Simulation summary

orthorhombic TaMo2Pt intermetallic [Ama2, No. 40]
functional: r2SCAN
D_calc: 14.66 g/cm3
average nearest-neighbour interatomic distance: 2.579 Å
cell parameter a: 5.004 Å
b-axis length: 7.173 Å
unit cell dimension c: 7.167 Å
mean Ta-site bond distance (CN = 14): 2.937 Å